Simulation summary

When the tantalum tungsten niobium carbide Ta2W3NbC6 in No. 8 is calculated with PBEsol, the ρ is 13.81 g/cm^3, the mean distance to the closest neighbouring atom is 2.201 Å, the lattice constant a is 5.923 Å, the b-axis lattice constant is 5.695 Å, the c-axis lattice parameter is 7.827 Å and the ∠(a, c) of the conventional cell is 100.9 degrees.
We ran PBEsol on the hafnium zirconium tantalum nitride HfZr2Ta2N5 in No. 166 and found that its ρ is 11.82 g/cm^3, its mean distance to the closest neighbouring atom is 2.219 Å, its lattice constant a is 3.158 Å, its c-axis lattice parameter is 38.68 Å and its average of the 6 shortest interatomic distances from the Ta site is 2.204 Å.
We ran PBE on ClInNaP in No. 187 and found that its ρ is 2.745 g/cm^3, its mean distance to the closest neighbouring atom is 2.576 Å, its lattice constant a is 5.262 Å, its c-axis lattice parameter is 5.152 Å and its average of the 2 shortest interatomic distances from the Na site is 2.576 Å.
We ran rev-vdW-DF2 on WHfS3Te in P3m1 and found that its ρ is 7.702 g/cm^3, its mean distance to the closest neighbouring atom is 2.543 Å, its lattice constant a is 3.343 Å, its c-axis lattice parameter is 13.05 Å and its average of the 6 shortest interatomic distances from the Hf site is 2.705 Å.